Computed values

Ca8MgZn5 [Amm2] was studied in DFT (r2SCAN), where its heat of formation equals -0.12 eV per atom.

Within DFT (r2SCAN), Sn at the S position (Sn_{S}) in tetragonal PtS (substituted fraction x = 1/16) is found to have a lattice constant a of 3.502 Å, a c of 6.219 Å, an average nearest-neighbor distance at the 4-coordinate dopant site of 2.513 Å and a change in average atomic volume of 2.128 %.